[DFT (r2SCAN)] Au1 Li2 N3 in R3̄m: magnetic moment = 0.00 μB per atom